We ran LAK on r2SCAN geometries on a Zn atom (bonded to 4 O; 3.92 Å from the defect) at an O vacancy holding two H (charge 0; as two H on metals; the missing O was bonded to 2 Ga and 1 Zn; nearest metals Ga at 1.8 Å, Zn at 2.0 Å, Zn at 2.5 Å, Zn at 2.6 Å and Zn at 3.5 Å) in amorphous gallium-zinc oxide (1:2 Ga:Zn) (remark: such values missed their lab check; a learned potential made the glass; includes a lasting rearrangement of the glass; the sign means little, as η is near 1) and found that its quadrupole coupling C_Q of ⁶⁷Zn is -22.4 MHz.

When a Zn atom (bonded to 3 O; 3.43 Å from the defect) at interstitial H (charge -1; as H on metal; nearest metals In at 1.7 Å, Zn at 3.0 Å, Ga at 3.2 Å, Zn at 3.4 Å and Zn at 3.5 Å) in a-InGaZnO4 (cooling rate 270 K/ps) is calculated with LAK on r2SCAN geometries (remark: such values missed their lab check; a learned potential made the glass; usually not the lowest form at this charge), the quadrupole coupling C_Q of ⁶⁷Zn is 49.5 MHz.

When a Zn atom (bonded to 5 O; 3.06 Å from the defect) at interstitial H (charge -1; as H on metal; nearest metals Zn at 1.7 Å, Ga at 1.9 Å, Ga at 2.5 Å, Ga at 2.8 Å and Zn at 3.1 Å) in amorphous oxide with a metal composition of In:Ga:Zn = 1:2:1 is calculated with HSE06 on r2SCAN geometries (remark: such values missed their lab check; a learned potential made the glass; usually not the lowest form at this charge; includes a lasting rearrangement of the glass), the quadrupole coupling C_Q of ⁶⁷Zn is -19.1 MHz.

When a Zn atom (bonded to 3 O; to 4 O without the defect; 1.72 Å from the defect) at an O vacancy (charge 0; the missing O was bonded to 1 In, 1 Ga and 2 Zn; nearest metals Ga at 1.7 Å, Zn at 1.7 Å, Zn at 1.9 Å, In at 2.8 Å and Ga at 3.5 Å) in amorphous oxide with a metal composition of In:Ga:Zn = 1:3:6 is calculated with HSE06 on r2SCAN geometries (remark: such values missed their lab check; a learned potential made the glass), the quadrupole coupling C_Q of ⁶⁷Zn is 25.6 MHz.

When a Zn atom (bonded to 3 O; to 4 O without the defect; 2.32 Å from the defect) at an O vacancy holding two H (charge +2; as one H on metal and a hydroxyl; the missing O was bonded to 4 Zn; nearest metals Zn at 2.0 Å, Zn at 2.3 Å, Zn at 2.3 Å, Zn at 2.3 Å and Zn at 3.5 Å) in amorphous oxide with a metal composition of In:Ga:Zn = 1:1:4 is calculated with HSE06 on r2SCAN geometries (remark: such values missed their lab check; a learned potential made the glass), the quadrupole coupling C_Q of ⁶⁷Zn is 56.3 MHz.

We ran LAK on r2SCAN geometries on a Zn atom (bonded to 4 O; 3.02 Å from the defect) at interstitial H (charge -1; as H on metal; nearest metals Zn at 1.7 Å, Zn at 1.7 Å, Ga at 2.8 Å, Zn at 3.0 Å and In at 3.1 Å) in amorphous oxide with a metal composition of In:Ga:Zn = 5:1:6 (remark: such values missed their lab check; a learned potential made the glass; usually not the lowest form at this charge) and found that its quadrupole coupling C_Q of ⁶⁷Zn is 34.8 MHz.

We ran r²SCAN on a Zn atom (bonded to 4 O; 3.88 Å from the defect) at interstitial H (charge -1; as H on metal; nearest metals Zn at 1.6 Å, Zn at 2.7 Å, Zn at 2.8 Å, Zn at 3.0 Å and Zn at 3.2 Å) in amorphous gallium-zinc oxide (1:5 Ga:Zn) (remark: such values missed their lab check; a learned potential made the glass; usually not the lowest form at this charge; includes a lasting rearrangement of the glass) and found that its quadrupole coupling C_Q of ⁶⁷Zn is 15.5 MHz and its field-gradient asymmetry η is 0.50.

We ran r²SCAN on a Zn atom (with a share of the trapped electrons; neighbours O at 1.94, 1.98 and 2.21 Å; nearest metal In at 2.71 Å; 4.77 Å from the defect) at interstitial H (charge -1; as a hydroxyl; nearest metals In at 2.6 Å, Zn at 2.7 Å, In at 2.7 Å, In at 2.7 Å and In at 2.8 Å) in amorphous oxide with a metal composition of In:Ga:Zn = 2:1:2 (remark: such values missed their lab check; a learned potential made the glass; it may ionize in a larger cell; metals trap two of the electrons, and in HSE06 such forms are almost never as stable as charge +1; includes a lasting rearrangement of the glass) and found that its quadrupole coupling C_Q of ⁶⁷Zn is -24.0 MHz and its field-gradient asymmetry η is 0.49.

We ran HSE06 on r2SCAN geometries on a Zn atom (bonded to 5 O at 2.06 to 2.09 Å) in amorphous In-Zn oxide (In:Zn = 1:5) (defect-free, quenched sample 1) (remark: such values missed their lab check; a learned potential made the glass) and found that its quadrupole coupling C_Q of ⁶⁷Zn is 14.8 MHz.

When a Zn atom (bonded to 4 O; 3.77 Å from the defect) (the higher in coupling of 2 such) at an O vacancy holding two H (charge 0; as two H on metals; the missing O was bonded to 2 Ga and 1 Zn; nearest metals Ga at 1.7 Å, Zn at 2.0 Å, Ga at 2.0 Å, Ga at 3.1 Å and In at 3.4 Å) in amorphous oxide with a metal composition of In:Ga:Zn = 1:3:2 is calculated with HSE06 on r2SCAN geometries (remark: such values missed their lab check; a learned potential made the glass), the quadrupole coupling C_Q of ⁶⁷Zn is 23.1 MHz.

When a Zn atom (bonded to 5 O; to 6 O without the defect; 3.11 Å from the defect) at interstitial H (charge -1; as a hydroxyl; nearest metals Zn at 2.5 Å, Ga at 2.9 Å, In at 2.9 Å, Ga at 2.9 Å and In at 3.0 Å) in amorphous oxide with a metal composition of In:Ga:Zn = 3:1:2 is calculated with r²SCAN (remark: such values missed their lab check; a learned potential made the glass; it may ionize in a larger cell; metals trap two of the electrons, and in HSE06 such forms are almost never as stable as charge +1), the quadrupole coupling C_Q of ⁶⁷Zn is 12.6 MHz and the field-gradient asymmetry η is 0.31.

We ran HSE06 on r2SCAN geometries on a Zn atom (bonded to 5 O; 3.79 Å from the defect) at an O vacancy holding two H (charge +2; as one H on metal and a hydroxyl; the missing O was bonded to 3 In and 1 Zn; nearest metals Zn at 1.9 Å, In at 2.2 Å, In at 2.2 Å, In at 2.7 Å and Zn at 3.3 Å) in amorphous indium-zinc oxide (1:1 In:Zn) (remark: such values missed their lab check; a learned potential made the glass; the structure isn't a minimum in HSE06) and found that its quadrupole coupling C_Q of ⁶⁷Zn is -17.0 MHz.

We ran HSE06 on r2SCAN geometries on a Zn atom (bonded to 4 O; 3.22 Å from the defect) at interstitial H (charge -1; as H on metal; nearest metals Ga at 1.8 Å, In at 1.8 Å, Zn at 2.5 Å, In at 2.8 Å and Ga at 2.8 Å) in amorphous oxide with a metal composition of In:Ga:Zn = 4:2:3 (remark: such values missed their lab check; a learned potential made the glass; usually not the lowest form at this charge) and found that its quadrupole coupling C_Q of ⁶⁷Zn is -5.5 MHz.

When a Zn atom (bonded to 4 O; 3.85 Å from the defect) at an O vacancy (charge +2; the missing O was bonded to 1 In, 1 Ga and 2 Zn; nearest metals Zn at 2.1 Å, Zn at 2.1 Å, In at 2.4 Å, Ga at 2.6 Å and In at 3.0 Å) in amorphous oxide with a metal composition of In:Ga:Zn = 2:1:3 is calculated with HSE06 on r2SCAN geometries (remark: such values missed their lab check; a learned potential made the glass), the quadrupole coupling C_Q of ⁶⁷Zn is 9.1 MHz.

We ran LAK on r2SCAN geometries on a Zn atom (bonded to 4 O; 2.68 Å from the defect) at interstitial H (charge +1; as a hydroxyl; nearest metals Zn at 2.5 Å, Zn at 2.5 Å, Zn at 2.6 Å, Zn at 2.6 Å and Zn at 2.6 Å) in amorphous indium-zinc oxide (1:3 In:Zn) (remark: such values missed their lab check; a learned potential made the glass; includes a lasting rearrangement of the glass) and found that its quadrupole coupling C_Q of ⁶⁷Zn is 18.6 MHz.

We ran HSE06 on r2SCAN geometries on a Zn atom (with a share of the trapped electrons; neighbours O at 1.88, 1.92, 1.98 and 2.06 Å; nearest metal In at 2.99 Å; 2.23 Å from the defect) at an O vacancy (charge 0; the missing O was bonded to 3 In and 1 Zn; nearest metals In at 1.7 Å, In at 1.9 Å, Zn at 2.2 Å, In at 2.7 Å and In at 3.5 Å) in amorphous oxide with a metal composition of In:Ga:Zn = 5:1:3 (remark: such values missed their lab check; a learned potential made the glass) and found that its quadrupole coupling C_Q of ⁶⁷Zn is 30.1 MHz and its field-gradient asymmetry η is 0.71.

When a Zn atom (neighbours O at 1.84, 1.87 and 1.98 Å; nearest metal Zn at 2.87 Å; 2.41 Å from the defect) at an O vacancy (charge +2; the missing O was bonded to 2 In, 1 Ga and 1 Zn; nearest metals In at 2.1 Å, Zn at 2.4 Å, Ga at 2.4 Å, In at 2.7 Å and In at 3.5 Å) in amorphous oxide with a metal composition of In:Ga:Zn = 2:1:1 is calculated with HSE06 on r2SCAN geometries (remark: such values missed their lab check; a learned potential made the glass; the structure isn't a minimum in HSE06), the quadrupole coupling C_Q of ⁶⁷Zn is 53.4 MHz and the field-gradient asymmetry η is 0.48.

We ran HSE06 on r2SCAN geometries on a Zn atom (bonded to 4 O; 3.90 Å from the defect) at an O vacancy holding two H (charge +2; as one H on metal and a hydroxyl; the missing O was bonded to 1 In, 1 Ga and 2 Zn; nearest metals In at 2.0 Å, Zn at 2.2 Å, Zn at 2.4 Å, Ga at 2.6 Å and Zn at 3.5 Å) in amorphous In-Ga-Zn oxide (In:Ga:Zn = 1:1:2) (remark: such values missed their lab check; a learned potential made the glass; includes a lasting rearrangement of the glass) and found that its quadrupole coupling C_Q of ⁶⁷Zn is 11.3 MHz.

When a Zn atom (neighbours O at 1.88, 1.94, 1.99 and 2.17 Å; nearest metal Zn at 2.91 Å; 2.65 Å from the defect) at an O vacancy (charge +2; the missing O was bonded to 2 Ga and 1 Zn; nearest metals Zn at 2.7 Å, Ga at 2.7 Å, Ga at 3.1 Å, Zn at 3.7 Å and Ga at 3.8 Å) in amorphous Ga-Zn oxide (Ga:Zn = 1:1) is calculated with HSE06 on r2SCAN geometries (remark: such values missed their lab check; a learned potential made the glass), the quadrupole coupling C_Q of ⁶⁷Zn is 28.9 MHz and the field-gradient asymmetry η is 0.55.